Crystal & Symmetry & Theory & Remark & Result \\
\hline
CoN & F-43m & r2SCAN meta-GGA & - & ρ 6.30 g cm⁻³; E_hull (compound itself excluded from the hull) 119 meV atom⁻¹; cohesion energy 4.65 eV atom⁻¹; electronic DOS g(E_F) 0.47 per eV per atom \\
Ti2CaO4 & I4_122 & r2SCAN meta-GGA & the magnetic order is undecided & total magnetic moment per atom 0.0 μ_B/atom \\